{"compound": "adsorbate-free GaN(11-20)", "system": "neutral Sb atom on N's site, 1.14 nm² supercell", "method": "r2SCAN+rVV10", "Bader charge of Sb in the topmost layer [e]": -0.34, "Bader charge of Sb in layer 4 [e]": -0.69, "QTAIM charge of the Sb atom in the fifth atomic layer [e]": -0.71}